Calculated properties

NaAuAl (Pnma) by DFT (r2SCAN) → density 6.88 g/cm³, cohesion energy 3.10 eV per atom, DOS at EF 0.34 per eV per atom
SnCl3 (tin chloride) (C2) by DFT (r2SCAN) → density 2.99 g/cm³, E_hull (compound itself excluded from the hull) 14 meV/atom, cohesion energy 2.91 eV per atom